First-principles data

With r2SCAN+rVV10, we obtain for a substrate-free film of 6 cation layers cut parallel to (10-10) from a wurtzite-type AlN crystal (P63mc) (2×1 surface unit cell, area 31 Å², HF adsorbed on both sides, 3 on each) (remark: not checked against measurements) a longitudinal surface stress along the 6.20 Å edge of the surface cell (negative if compressive) of -0.63 N/m, a surface stress τ transverse to the 6.20 Å unit-cell edge (τ > 0 tensile) of -1.42 N/m and a surface shear stress magnitude along the 6.20 Å cell vector of 0.00 N/m.